Calculated properties

Within hybrid DFT (HSE06), a complex of a vacancy on the O sublattice and Zr-site Sc in monoclinic ZrO₂ in P2₁/c (charge 0, spin 1/2, on the O site with 3 Zr at a mean 2.09 Å, about C1 symmetry, nucleus: Zr with 6 O at 2.04 to 2.26 Å, with the most spin) (remark: hardly checked against measurements for such a metal; much of the isotropic part may be the PAW potential's error; the isotropic part is numerically unsure by about 3 MHz; the orbital term is left out, and may be large; the isotropic part lacks core polarization) is found to have an isotropic component of the ⁹¹Zr hyperfine tensor of -84.8 MHz.